- Mn2CrGeS6 (R3): PBEsol density of states within about 0.2 eV of the Fermi level 0.487 states/eV per atom, spin polarisation near the Fermi level -76.78 %, shear modulus (Hill average) 62.64 GPa, Young's modulus (Hill average) 157.8 GPa, elastic constant C11 192.2 GPa, elastic constant C12 66.51 GPa
- molybdenum diphosphide (MoP2) (Cmc21, no. 36): PBEsol density of states within about 0.2 eV of the Fermi level 0.166 states/eV per atom
- tantalum diselenide (TaSe2) (Fmm2, no. 42), under biaxial strain of -2% in the (010) plane: HSE06+D3(BJ) density of states within about 0.2 eV of the Fermi level 0.629 states/eV per atom, mean Fermi velocity 3.456 10⁵ m/s, energy relative to the unstrained cell 13.05 meV/atom, mean in-plane stress, positive in tension -5.157 GPa
- Cr2Ta5 (R-3m, no. 166), under biaxial strain of +1.5% in the (0001) plane: optPBE-vdW density of states within about 0.2 eV of the Fermi level 1.118 states/eV per atom, energy relative to the unstrained cell 6.902 meV/atom, mean in-plane stress, positive in tension 4.403 GPa
- Au5Pt (P-62m, no. 189), -3% axial strain along [1-100] at fixed cross-section: r2SCAN density of states within about 0.2 eV of the Fermi level 0.302 states/eV per atom, uniaxial stress, positive in tension -8.808 GPa
- Ti4WC2N3 (R3m): r2SCAN density of states within about 0.2 eV of the Fermi level 0.384 states/eV per atom
- Cu2Pt6Zn (Fmmm, no. 69): PBEsol density of states within about 0.2 eV of the Fermi level 0.917 states/eV per atom, shear modulus (Hill average) 77.56 GPa, Young's modulus (Hill average) 210.2 GPa, Poisson's ratio (Hill average) 0.355, longitudinal speed of sound in a polycrystal 4.379 km/s, transverse speed of sound in a polycrystal 2.077 km/s
- B2VW (Amm2, no. 38): WC density of states within about 0.2 eV of the Fermi level 0.448 states/eV per atom, mean Fermi velocity 4.667 10⁵ m/s